DFT-LDA predicts that the Sc-Zr-V-Mn compound ScZrVMn (space group Pmmm, No. 47) (shear strain of +6.75% between the [100] and [010] directions) (remark: not the ground state) has a density of states within about 0.2 eV of the Fermi level of 1.762 states/eV per atom, a mean Fermi velocity of 2.324 10⁵ m/s, a spin polarisation near the Fermi level of -17.49 % and a largest spin moment on one atom of 1.366 μB. DFT (PBE) predicts that ordered Hg0.5Cd0.5Se (space group P3m1, No. 156) has a volume of 30.4 Å³/atom.